We ran r2SCAN+U on Ba2MnV2O8(OH) (P21/m) and found that its d$_{NN}$(O–H) is 1.00 angstrom, its d$_{NN}$(V–O) is 1.67 angstrom, its d$_{NN}$(Mn–O) is 1.93 angstrom and its d$_{NN}$(Ba–O) is 2.68 angstrom.
When Y$_{2}$MoCoSi$_{2}$C (Cm, #8) is calculated with r²SCAN, the n(Y 4d) per atom summed over filled states is 2.1, the n(Mo 4d) per atom summed over filled states is 5.4, the centre of gravity of the occupied Mo 4d states with respect to the Fermi energy is -2.87 eV, the n(Co 3d) per atom summed over filled states is 7.9, the centre of gravity of the occupied Co 3d states with respect to the Fermi energy is -2.15 eV and the n(Si 3p) per atom summed over filled states is 3.0.